DFT results

With HSE06, we obtain for interstitial H atom in the vicinity of the a-La$_{2}$O$_{3}$/a-HfO$_{2}$ interface (5.3 Å from interface 2 in a-La$_{2}$O$_{3}$, coordinated by 1 La and 1 O in the +1 charge state and by 3 La in the -1 charge state) (remark: one site in one model; a metastable level; includes a wider rearrangement of the stack; the H stays a proton, with its electrons on the stack's own atoms; this method missed its lab check; includes rebonding) a vertical charge transition level above the VBM of amorphous La$_{2}$O$_{3}$ (charge 0 → +1) of 2.51 eV, a relaxation energy after the vertical transition from charge 0 to +1 of 1.46 eV and a 1D configuration coordinate offset ΔQ, charge states +1/0 of 23.1 amu^½ Å.